First-principles data

Within r2SCAN on r2SCAN+rVV10 geometries, an unsupported 6-cation-layer (001) slab cleaved from ferroelectric o-ZrO2 (Pca21) (polar axis c, 1×2 cell, with 2 × (OH⁻ added on the positive face and H⁺ added on the negative face), doped with 1 Al for Zr and 1 F for O per 53 Å² cell, dopants in the outermost cation layer at the polarization's negative face) (remark: not checked against measurements; sensitive to the arrangement of H) is found to have a ΔE_vac(doped) − ΔE_vac(undoped) with ΔE_vac taken as positive minus negative polar face of -1.03 eV.

a free-standing (0001) film of 7 cation layers cut from wurtzite (P63mc) AlN (2×2 cell, with 3 × (OH⁻ added on the positive face and H⁺ added on the negative face), doped with 1 Y for Al per 33 Å² cell, dopants in the middle layers) was studied in PBEsol on r2SCAN+rVV10 geometries (remark: not checked against measurements; sensitive to the arrangement of H; its sign can depend on which middle layer the dopants took), where its ΔE_vac(doped) − ΔE_vac(undoped) with ΔE_vac taken as positive minus negative polar face equals -0.18 eV.

a vacuum-separated HfO2 (101) slab containing 6 cation planes and constructed from the tetragonal structure (space group P42/nmc) (indexed on a 3.6 × 3.6 × 5.2 Å cell, with 2 H2O taken up on each face, doped with 1 Al for Hf and 1 interstitial H per 45 Å² cell, dopants in the middle layers) was studied in PBEsol on r2SCAN+rVV10 geometries (remark: not checked against measurements; the doped film is only metastable; sensitive to the arrangement of H; its sign can depend on which middle layer the dopants took), where its dopant-induced change in the vacuum energy difference across the slab (surface with higher E_vac before doping minus the opposite surface) equals 0.18 eV.

Within r2SCAN on r2SCAN+rVV10 geometries, an unsupported 6-cation-layer (111) slab cleaved from ferroelectric o-Hf0.5Zr0.5O2 (Pca21) (polar axis c, Hf and Zr in alternate planes, with 1 × (OH⁻ added on the positive face and H⁺ added on the negative face), doped with 2 La for Hf and 1 O vacancy per 45 Å² cell, dopants in the outermost cation layer at the polarization's positive face) (remark: not checked against measurements; sensitive to the arrangement of H) is found to have a ΔE_vac(doped) − ΔE_vac(undoped) with ΔE_vac taken as positive minus negative polar face of -1.31 eV.

an unsupported 6-cation-layer (001) slab cleaved from ferroelectric o-ZrO2 (Pca21) (polar axis c, 1×2 cell, with 2 × (OH⁻ added on the positive face and H⁺ added on the negative face), doped with 1 Nb for Zr and 1 N for O per 53 Å² cell, dopants in the middle layers) was studied in PBEsol on r2SCAN+rVV10 geometries (remark: not checked against measurements; sensitive to the arrangement of H; its sign can depend on which middle layer the dopants took), where its ΔE_vac(doped) − ΔE_vac(undoped) with ΔE_vac taken as positive minus negative polar face equals -0.01 eV.

Within LDA on r2SCAN+rVV10 geometries, an unsupported 6-cation-layer (111) slab cleaved from ferroelectric o-ZrO2 (Pca21) (polar axis c, with 1 × (OH⁻ added on the positive face and H⁺ added on the negative face), doped with 1 Ge for Zr per 46 Å² cell, dopants in the outermost cation layer at the polarization's negative face) (remark: not checked against measurements; includes a lasting rearrangement of the host; sensitive to the arrangement of H) is found to have a ΔE_vac(doped) − ΔE_vac(undoped) with ΔE_vac taken as positive minus negative polar face of -0.19 eV.

an unsupported 6-cation-layer (111) slab cleaved from ferroelectric o-ZrO2 (Pca21) (polar axis c, with 1 × (OH⁻ added on the positive face and H⁺ added on the negative face), doped with 2 Gd for Zr and 1 O vacancy per 46 Å² cell, dopants in the outermost cation layer at the polarization's positive face) was studied in r2SCAN on r2SCAN+rVV10 geometries (remark: not checked against measurements; includes a lasting rearrangement of the host; sensitive to the arrangement of H), where its ΔE_vac(doped) − ΔE_vac(undoped) with ΔE_vac taken as positive minus negative polar face equals -0.80 eV.

an unsupported w-GaN(0001) film (P6_3mc, 7 cation layers) (2×2 cell, with 3 × (OH⁻ added on the positive face and H⁺ added on the negative face), doped with 1 Y for Ga per 35 Å² cell, dopants in the middle layers) was studied in r2SCAN on r2SCAN+rVV10 geometries (remark: not checked against measurements; sensitive to the arrangement of H; its sign can depend on which middle layer the dopants took), where its ΔE_vac(doped) − ΔE_vac(undoped) with ΔE_vac taken as positive minus negative polar face equals -0.11 eV.

an unsupported 6-cation-layer (001) slab cleaved from ferroelectric o-ZrO2 (Pca21) (polar axis c, 1×2 cell, with 2 × (OH⁻ added on the positive face and H⁺ added on the negative face), doped with 1 N for O and 1 F for O per 53 Å² cell, dopants in the outermost cation layer at the polarization's negative face) was studied in r2SCAN on r2SCAN+rVV10 geometries (remark: not checked against measurements; sensitive to the arrangement of H), where its ΔE_vac(doped) − ΔE_vac(undoped) with ΔE_vac taken as positive minus negative polar face equals -0.75 eV.

a freestanding (-111)-oriented monoclinic Hf0.5Zr0.5O2 (P21/c) thin film with a thickness of 6 cation layers (Hf and Zr in alternate planes, with 2 H2O taken up on each face, doped with 1 Ge for Hf per 44 Å² cell, dopants in the middle layers) was studied in PBEsol on r2SCAN+rVV10 geometries (remark: not checked against measurements; sensitive to the arrangement of H; its sign can depend on which middle layer the dopants took), where its dopant-induced change in the vacuum energy difference across the slab (surface with higher E_vac before doping minus the opposite surface) equals 0.02 eV.

an unsupported 6-cation-layer (001) slab cleaved from ferroelectric o-Hf0.5Zr0.5O2 (Pca21) (polar axis c, Hf and Zr in alternate planes, 1×2 cell, with 2 × (OH⁻ added on the positive face and H⁺ added on the negative face), doped with 1 Zn for Hf and 1 O vacancy per 53 Å² cell, dopants in the outermost cation layer at the polarization's positive face) was studied in LDA on r2SCAN+rVV10 geometries (remark: not checked against measurements; the doped film is only metastable; sensitive to the arrangement of H), where its ΔE_vac(doped) − ΔE_vac(undoped) with ΔE_vac taken as positive minus negative polar face equals 0.06 eV.

an unsupported 6-cation-layer (111) slab cleaved from ferroelectric o-HfO2 (Pca21) (polar axis c, 1×2 cell, with 2 × (OH⁻ added on the positive face and H⁺ added on the negative face), doped with 2 Y for Hf and 1 O vacancy per 90 Å² cell, dopants in the outermost cation layer at the polarization's positive face) was studied in r2SCAN on r2SCAN+rVV10 geometries (remark: not checked against measurements; sensitive to the arrangement of H), where its ΔE_vac(doped) − ΔE_vac(undoped) with ΔE_vac taken as positive minus negative polar face equals 0.00 eV.

an unsupported 6-cation-layer (111) slab cleaved from ferroelectric o-Hf0.5Zr0.5O2 (Pca21) (polar axis c, Hf and Zr in alternate planes, with 1 × (OH⁻ added on the positive face and H⁺ added on the negative face), doped with 1 Si for Hf per 45 Å² cell, dopants in the outermost cation layer at the polarization's negative face) was studied in PBEsol on r2SCAN+rVV10 geometries (remark: not checked against measurements; includes a lasting rearrangement of the host; sensitive to the arrangement of H), where its ΔE_vac(doped) − ΔE_vac(undoped) with ΔE_vac taken as positive minus negative polar face equals -0.87 eV.

an unsupported 6-cation-layer (001) slab cleaved from ferroelectric o-ZrO2 (Pca21) (polar axis c, 1×2 cell, with 2 × (OH⁻ added on the positive face and H⁺ added on the negative face), doped with 1 Ca for Zr and 1 O vacancy per 53 Å² cell, dopants in the middle layers) was studied in PBEsol on r2SCAN+rVV10 geometries (remark: not checked against measurements; includes a rearrangement of a face; sensitive to the arrangement of H; its sign can depend on which middle layer the dopants took), where its ΔE_vac(doped) − ΔE_vac(undoped) with ΔE_vac taken as positive minus negative polar face equals -1.21 eV.

a free-standing (001) film of 6 cation layers cut from polar orthorhombic (Pca21) ZrO2 (polar axis c, 1×2 cell, with 2 × (OH⁻ added on the positive face and H⁺ added on the negative face), doped with 1 Ba for Zr and 1 O vacancy per 53 Å² cell, dopants in the outermost cation layer at the polarization's negative face) was studied in LDA on r2SCAN+rVV10 geometries (remark: not checked against measurements; includes a lasting rearrangement of the host; sensitive to the arrangement of H), where its ΔE_vac(doped) − ΔE_vac(undoped) with ΔE_vac taken as positive minus negative polar face equals -0.58 eV.

Within r2SCAN on r2SCAN+rVV10 geometries, an unsupported w-GaN(0001) film (P6_3mc, 7 cation layers) (2×2 cell, with 3 × (OH⁻ added on the positive face and H⁺ added on the negative face), doped with 1 Al for Ga per 35 Å² cell, dopants in the outermost cation layer at the polarization's positive face) (remark: not checked against measurements; sensitive to the arrangement of H) is found to have a ΔE_vac(doped) − ΔE_vac(undoped) with ΔE_vac taken as positive minus negative polar face of -0.06 eV.